Simulation summary

At the DFT (r2SCAN) level, Y3ZnN (Pnma) shows a small-sphere absorption in water over the 400–700 nm range of 16 μm²/μm³ and a small-sphere absorption in water over the 700–1350 nm range of 5.5 μm²/μm³.
At the r²SCAN+rVV10 level, C10H22O4 (P21/c) shows a m*_DOS (electrons) of 4.9 m_e, a Nc at 300 K of 2.7e+20 cm⁻³, a splitting between the lowest and second-lowest conduction bands of 0.08 eV, a mh of 6.1 m_e, a density of states effective mass of holes of 12 m_e and an effective valence band density of states (300 K) of 1e+21 cm⁻³.
At the r²SCAN+rVV10 shifted to the HSE06 gap level, LiPb2GaBr6 (R3, #146) shows an ordinary refractive index at 589 nm of 2.30 and an index of refraction along c at a wavelength of 589 nm of 2.28.
At the DFT (r2SCAN) level, Ba3Au3Sn (C2/m) shows a mean atoms-in-molecules (AIM) charge on Ba of 1.23 e, a mean atoms-in-molecules (AIM) charge on Au of -1.17 e and a mean atoms-in-molecules (AIM) charge on Sn of -0.18 e.
According to r²SCAN+U+rVV10, CsMnI2Cl (P4/mmm, #123) has a net magnetization of 0.00 μB per atom.
At the DFT (r2SCAN) level, LiLaTl2 (Fm-3m, #225) shows a shortest La–Tl bond length of 3.27 Å and a shortest Li–Tl bond length of 3.27 Å.
Measurements on FePO4 (Pnma) find a formation enthalpy of -299.6 kcal/mol (heterosite). According to r²SCAN+U, olivine FePO4 has a ΔHf of -2.19 eV atom⁻¹.
At the DFT (r2SCAN) level, Gd-155 Mossbauer data on LiGdW2O8 (P2/c, #13) shows an isomer shift δ at the Gd site referred to a source embedded in SmPd3 of 0.54 mm/s, a quadrupole coupling eQV_zz at the Gd site of 6.16 mm/s, a principal EFG component Vzz at the Gd site of 14.0 ×10²¹ V/m² and a Gd quadrupolar asymmetry parameter ηQ of 0.87.